First-principles data

| Compound | Space group | Functional | Density of states at the Fermi level with spin-orbit coupling [per eV per atom] |
|---|---|---|---|
| Cs2Sb3O8 | C2/m | r²SCAN | 0.13 |